Computed values

an O vacancy in a stack of orthorhombic Hf0.5Zr0.5O2 between W(001) electrodes with 6.0 more O per nm² (distance to the outermost electrode plane 1.4 Å, interface 2, neighbours: 1 Hf, 2 W, sheet density 7.5×10¹³ cm⁻²) was studied in DFT-r2SCAN (remark: one site in one model; the defect moves or rebonds away from this site; includes another atom's leaving its site; not checked against measurements), where its defect formation energy at the electrode Fermi level, referenced to O$_2$ molecules equals 3.91 eV, its E$_{scav}$(O), this site → interstitial in the electrode interior (negative = exothermic) equals 3.81 eV and its ΔE(O: this site → nearer interface), negative if favorable equals 0.67 eV.
Within B2GP-PLYP-D3(BJ)//ωB97X-D3(BJ), the gas-phase dissociative electron attachment e⁻ + SbMe2(iPr) → SbMe2 + iPr⁻ (remark: not checked against measurements) is found to have a thermodynamic energy threshold E$_{thr}$ at 0 K of 2.56 eV.
monoclinic (P21/c) ZrO2 with Gd on 12.5% of the cation sites, Si on 6.25% of the cation sites and compensating vacancies on 3.12% of the O sites (stress-free, one quasi-random Zr26Gd4Si2O62 cell) was studied in DFT-HSE06, where its mean strain-clamped static permittivity, electronic plus ionic equals 19.3, its lowest principal static κ at fixed strain equals 17.3, its intermediate principal component of the static permittivity tensor (clamped) equals 19.1 and its maximum principal static dielectric constant, strain-clamped equals 21.5.
Within rev-vdW-DF2, HfCp(NMe2)3 adsorbed on bare β-Mo2N(001) (not dissociated, surface concentration 0.69E14 cm-2) (remark: the same calculation in r2SCAN+rVV10 missed its lab check; the surface is metastable, as it has a lower form) is found to have an adsorption energy, defined as E(adsorbate/surface) − E(surface) − E(free adsorbate) of -2.75 eV.
Within scalar-relativistic CCSD(T), an isolated neutral Be–La atom pair (collision: head-on, energy: CM frame, electronic state: lowest found) (remark: not checked against measurements) is found to have a distance of closest approach at 1 eV of 2.016 Å, a distance of closest approach at 10 eV of 1.433 Å, a distance of closest approach at 30 eV of 1.153 Å, a distance of closest approach at 100 eV of 0.843 Å, a distance of closest approach at 300 eV of 0.600 Å and a distance of closest approach at 1000 eV of 0.3841 Å.
Within DFT-HSE06, an O vacancy with added 2 F near the interface of amorphous SiO2 on amorphous InGaZnO4 (2.2 Å into the amorphous InGaZnO4 from interface 2) (remark: one site in one model; the defect moves or rebonds away from this site; an unsure charge correction; a lower structure may be missing; not checked against measurements) is found to have an energy gained by binding 2 separate interstitial F atoms from 5.1 Å into a-InGaZnO$_4$ (positive if bound), E$_F$ at the top of the a-InGaZnO$_4$ valence band of -3.85 eV, a binding energy (positive if bound) relative to 2 separate atoms of interstitial F 5.1 Å into the amorphous InGaZnO$_4$, Fermi level at mid-gap of amorphous InGaZnO$_4$ of 1.40 eV and a binding energy of 2 F atoms relative to separate interstitials 5.1 Å into amorphous InGaZnO$_4$ (positive if bound), Fermi level at the amorphous InGaZnO$_4$ conduction-band edge of 2.21 eV.
Within r²SCAN+rVV10, the reaction MoCl5 → MoCl4* + Cl* at a full inhibitor layer of imidazole (bound by imidazole → C3H3N2* + ½ H2; 5.9 per nm²), less one molecule per cell, on Mo (110), bare (surface cell area 1.54 nm²) (remark: not checked against measurements) is found to have an energy change of reaction from isolated reactants to adsorbed products of -4.13 eV.
CH$_3$CHCH$_2$* → CH$_3$CHCH* + H* on Co/Si-terminated CoSi$_2$(110) was studied in harmonic transition-state theory on RPBE//rev-vdW-DF2 (remark: the barrier may be too low, as DFT didn't follow the whole path), where its 200 °C forward rate constant, log10(k/s⁻¹) equals 2.8, its 300 °C forward rate constant, log10(k/s⁻¹) equals 4.5, its 400 °C forward rate constant, log10(k/s⁻¹) equals 5.8, its base-10 logarithm of the per-site reverse rate constant in s⁻¹ at 300 °C and unit coverages equals 6.0 and its log10 of the reactive sticking coefficient at 300 °C equals -8.5.
splitting of chemisorbed AlHCl$_2$ into adsorbed AlHCl and a chlorine adatom on Al-terminated RuAl(100) was studied in harmonic transition-state theory on rev-vdW-DF2 (remark: this method missed its lab check on barriers), where its 200 °C forward rate constant, log10(k/s⁻¹) equals 6.7, its 300 °C forward rate constant, log10(k/s⁻¹) equals 7.8, its 400 °C forward rate constant, log10(k/s⁻¹) equals 8.5, its base-10 logarithm of the per-site reverse rate constant in s⁻¹ at 300 °C and unit coverages equals 10.2 and its log10 of the reactive sticking coefficient at 300 °C equals 0.0.
Within r²SCAN+rVV10, the reaction C3H8(g) → CH(CH3)2* + H* (dissociative adsorption; CH(CH3)2 goes to the Al rest atom and H to the Al adatom) at an adatom and the nearest rest atom (bare Al and bare Al) on AlN(0001)-(2×2)-Al_ad, clean surface (1.00 nm² supercell) (remark: this method missed its lab check on barriers) is found to have a transition-state energy relative to the adsorbed state of 1.04 eV, an E$_{TS}$ − E(separated reactants) of 0.74 eV, a reverse barrier height E$_b$,rev of 1.25 eV and an overall activation energy, largest rise from any state to a later one of 1.04 eV.
Within DFT-r2SCAN, polar orthorhombic Hf$_{0.5}$Zr$_{0.5}$O$_2$ (space group Pca2₁) ((111) epitaxial film, biaxial strain of -3%, alloy modelled by one Hf$_{16}$Zr$_{16}$O$_{64}$ SQS, spatially uniform switching via a tetragonal structure) (remark: not checked against measurements; the tetragonal structure is distorted) is found to have a ferroelectric switching energy barrier of 33.7 meV per formula unit and a ferroelectric polarization P$_s$ along c, half of the total reversal 2P_s of 57.9 μC/cm2.
Within DFT-r2SCAN, polar orthorhombic (Pca21) HfO2 with La on 6.25% of the cation sites and compensating vacancies on 1.56% of the O sites ((111) film at +1% biaxial strain, one quasi-random Hf30La2O63 cell) (remark: not checked against measurements) is found to have a calculated band gap E$_g$ (counting any defect levels) of 4.04 eV.
Within PBE0-D3(BJ)/SMD//B3LYP-D4 with 12 explicit outer waters, the aqueous equilibrium [GeCl5(H2O)]⁻ + Cl⁻ ⇌ [GeCl6]²⁻ + H2O (remark: the same calculation in ωB97M-V/SMD missed its lab check; the method's mean absolute error on like measurements is 2.2 log units) is found to have a log10 of the stability constant at 25 °C of -6.5.
Within ωB97X-D3(BJ), gaseous La(OMe)2 (name: dimethoxolanthanum) is found to have a ZPVE of 2.227 eV.
Within HSE06 on r²SCAN geometries, an O atom (bonded to 1 In, 1 Ga and 2 Zn; 2.93 Å from the defect) at interstitial H (charge -1; as H on metal; nearest metals Ga at 1.7 Å, Zn at 1.8 Å, Ga at 2.9 Å, Zn at 2.9 Å and Ga at 3.2 Å) in amorphous InGaZnO4 (remark: such values missed their lab check; a learned potential made the glass; usually not the lowest form at this charge) is found to have a ¹⁷O QCC (C_Q) of 3.05 MHz.
Within RPBE//rev-vdW-DF2, atomic oxygen on the (111) surface of iridium precovered with 1.2 ethylcyclopentadienyl groups per square nanometer (supercell area of 1.61 nm²) (remark: the same calculation in rev-vdW-DF2 missed its lab check on clean surfaces) is found to have a formation energy relative to H$_2$O(g) and H$_2$(g) of 0.90 eV.
Within r²SCAN ΔSCF, an O atom (neighbours Ga at 1.93 Å (which has 4 O), Zn at 2.00 Å (4 O), Zn at 2.00 Å (4 O), In at 2.51 Å (5 O); 2.87 Å from the defect) at an O vacancy (charge +2; the missing O was bonded to 1 In and 2 Zn; nearest metals In at 2.3 Å, Zn at 2.6 Å, Zn at 2.9 Å, Zn at 2.9 Å and Zn at 3.1 Å) in non-crystalline In–Ga–Zn oxide with [In]:[Ga]:[Zn] = 1:3:6 (remark: not checked against measurements; a learned potential made the glass; without the cell's charged background, about 0.2 eV higher per unit of positive charge) is found to have an oxygen 1s core-level binding energy minus its mean value in the film without defects of 0.35 eV.
the transition state for the gas-phase silylation reaction Rh(CH$_2$CHCH$_2$)(CO)$_2$ + SiH$_4$ → Rh(SiH$_3$)(CO)$_2$ + CH$_3$CHCH$_2$ (2-step reaction in the singlet state, step 2) was studied in ωB97X-D3(BJ), where its rhodium–carbon distance for the bond that the reaction cleaves equals 2.15 Å, its Mayer bond index of the Rh-C bond that the reaction cleaves equals 1.50, its hydrogen–silicon distance for the bond that the reaction cleaves equals 2.59 Å, its Mayer bond index of the H-Si bond that the reaction cleaves equals 0.04, its distance between the Rh and Si atoms that become bonded in the reaction equals 2.36 Å and its Mayer bond order of the Rh–Si bond formed in the reaction equals 0.85.
Within ωB97M-V//ωB97X-D3(BJ), gaseous Rh(MeCp)(cod) (name: (1,5-cyclooctadiene)(methylcyclopentadienyl)rhodium) is found to have a C 2p AO contribution to the ionized MO (vertical ionization) of 69 %, a Rh 4d AO contribution to the ionized MO (vertical ionization) of 24 %, a H 1s AO contribution to the ionized MO (vertical ionization) of 4 % and a r$_{rms}$ of the orbital vacated on vertical ionisation of 2.2 Å.
Within harmonic transition-state theory on RPBE//rev-vdW-DF2, CH$_3$C(N)NC(CH$_2$)CH$_2$* dissociation into CH$_2$C(CH$_2$)N* and CH$_3$CN* on Cu(111) is found to have a 200 °C forward rate constant, log10(k/s⁻¹) of -0.1, a 300 °C forward rate constant, log10(k/s⁻¹) of 2.3, a 400 °C forward rate constant, log10(k/s⁻¹) of 4.0 and a base-10 logarithm of the per-site reverse rate constant in s⁻¹ at 300 °C and unit coverages of 7.5.
Si(CH$_3$)$_3$–OSiH$_3$ + OH⁻(aq) (Si–O cleavage, low-k SiCOH cluster model) (with 3 extra explicit water molecules and 1 M etchant, via an associative route) was studied in r²SCAN-D4/SMD//B3LYP-D4 (remark: this method missed its lab check), where its reactant-complex free energy at 25 °C, referenced to the free reactants equals 33.7 kJ/mol, its free energy of the Si–O bond-forming transition state TS1 relative to the isolated reactants at 25 °C equals 70.6 kJ/mol, its Gibbs free energy change for forming the intermediate adduct from the separated reactants at 25 °C equals 67.7 kJ/mol, its G(TS2) − G(separated reactants) for the Si–O bond-breaking step at 25 °C equals 69.9 kJ/mol and its ΔG of the product complex vs. separated reactants (25 °C) equals -2.9 kJ/mol.
Within HSE06-D3(BJ)//r²SCAN+rVV10, the reaction SiH3CH3(g) → SiH2CH3* + H* (dissociative adsorption) at two neighbouring atoms of a step's edge (bare Si and bare Si) on stepped (000$\bar{1}$) surface of 4H-SiC (bilayer step height), all other surface sites capped by H (2.62 nm² supercell) (remark: r2SCAN+rVV10 missed its lab check on barriers; a barrierless path may exist; a spin crossing wasn't calculated; its electronic state is in doubt) is found to have a transition-state energy relative to the adsorbed state of 0.03 eV, a reverse barrier height E$_b$,rev of 2.92 eV and an overall activation energy, largest rise from any state to a later one of 0.03 eV.
Within r²SCAN+rVV10, GeH4 adsorbed on bare Si(100), with buckled dimers (p(2×2)) (1.18 nm² cell) is found to have a difference in cell dipole moment, after minus before adsorption (positive if its positive end points outward) of 0.32 e Å, a ZPE correction to the adsorption energy of 0.02 eV and an entropy change upon adsorption within the harmonic approximation, T = 250 °C, p = 1 bar of -126 J/(mol K).
Within transition-state theory on optB88-vdW//r²SCAN+rVV10 (no better than guessing on published processes), the initial uptake of GeH4 with no inhibitor on bare Si(100), with buckled dimers (p(2×2)) versus methylated amorphous SiO2 (a model of SiOCH), with 2.8 Si-CH3 and 1.4 OH per nm² (p$_{precursor}$ = 10 Pa) (remark: r2SCAN+rVV10 missed its lab check on sticking probabilities; first steps on ideal surfaces, not a film's selectivity; one patch of a glass that a learned potential made; the slab may have a lower form; this approach missed its lab check on selectivity; uptake on bare Si may be too low) is found to have a log10 of the ratio of the uptake rate on bare Si to that on SiOCH at 400 °C of 11.9, a log10 of the ratio of the uptake rate on bare Si to that on SiOCH at 500 °C of 10.3 and a log10 of the ratio of the uptake rate on bare Si to that on SiOCH at 600 °C of 8.5.
a free-standing (110) film of 4 cation layers cut from tetragonal (P42/nmc) ZrO2 (indexed on a 3.6 × 3.6 × 5.2 Å cell, with 2 H2O taken up on each face per 26 Å² cell) was studied in HSE06 on r²SCAN+rVV10 geometries (remark: not checked against measurements; sensitive to the arrangement of H), where its abs(E$_{vac}$(top face) − E$_{vac}$(bottom face)) equals 0.01 eV.
interstitial H near the interface of Si3N4 on Si(001) (0.3 Å into the Si from interface 2, bonded to 1 N at charge +1, bonded to 1 N at charge -1) was studied in DFT-HSE06 (remark: one site in one model; the H stays a proton, with its electrons on the stack's own atoms), where its net spin magnetic moment in charge state -1 equals 0.00 μB, its shortest bond length of the H atom, to N, charge state -1 equals 1.008 Å and its IAO partial charge on H (charge state -1) equals 0.27 e.
ZrO$_2$ (polar orthorhombic Pca2₁) doped with Zn on 3.12% of the cation sublattice and charge-balanced by vacancies on 1.56% of O sites ((001) film, 0% biaxial strain, one Zr$_{31}$ZnO$_{63}$ SQS) was studied in DFT-PBEsol (remark: not checked against measurements), where its mean strain-clamped static permittivity, electronic plus ionic equals 26.4, its static dielectric constant normal to the film at fixed strain equals 28.5, its average high-frequency dielectric constant ε$_∞$ equals 5.46, its static dielectric constant for E ∥ a (long axis), clamped cell equals 22.3, its b-axis static k value at fixed strain equals 28.3 and its clamped static relative permittivity along the polar axis c equals 28.5.
the gas-phase ion-pair dissociation e⁻ + SeH(CF$_3$) → Se(CF$_3$)⁺ + H⁻ + e⁻ was studied in B2GP-PLYP-D3(BJ)//ωB97X-D3(BJ) (remark: not checked against measurements), where its thermodynamic energy threshold E$_{thr}$ at 0 K equals 12.62 eV.
Within DFT-r2SCAN, interstitial-type H defect near the boundary of non-crystalline Al$_2$O$_3$ on non-crystalline InGaZn$_4$O$_7$ (1.2 Å from interface 1 in a-InGaZn$_4$O$_7$, bonded to 1 O for q = +1 and to 1 In for q = -1, E$_F$ at the VBM of a-InGaZn$_4$O$_7$, relative to H$_2$ molecules) (remark: one site in one model; not checked against measurements) is found to have an E$_f$ (q = 0) of 2.30 eV and an E$_f$ (q = -1) of 3.19 eV.
Within RPBE//rev-vdW-DF2, the reaction BHN(C(CH3)(NCH3))(CH3)* → Me-amd* + BH* on Ru(10-15) (Me-amd: N,N'-dimethylacetamidinate) (remark: a bond is so stretched that an adsorbate may be little more than its pieces; the barrier may be far too high, as the path may not begin at the reactant's lowest pose) is found to have an intrinsic activation energy of the surface step, from the adsorbed reactant of 0.68 eV.
The reaction O-Hf(NEt2)3* + H2O + H2O → O-Hf(NEt2)2(OH)* + HNEt2 + H2O (co-reactant's ligand exchange; following O-H* + Hf(NEt2)4 → O-Hf(NEt2)3* + HNEt2; the grafted Hf is bonded to one O and one OH of the surface) on α-cristobalite SiO2(101) with 4.9 single silanols per nm² (1.63 nm² cell) was studied in r²SCAN+rVV10 (remark: this method missed its lab check on barriers; a barrierless path may exist; a higher saddle may lie on the way; a lower path may exist), where its transition-state energy relative to the adsorbed state equals 0.42 eV and its E$_{TS}$ − E(separated reactants) equals -0.74 eV.
S substituting for Ni at the (110) twin boundary in MnP-type NiSi (2.94 solute atoms per nm²) was studied in r²SCAN + Landauer transport (remark: this method missed its lab check on pure metals' clean boundaries; may not be converged), where its excess specific resistance relative to the clean boundary equals 0.71 fΩ m², its ASR (area-specific resistance) equals 1.88 fΩ m², its electron reflection coefficient R (mean) equals 53.3 % and its area-normalized Landauer conductance equals 0.2829 ×10¹⁵ S/m².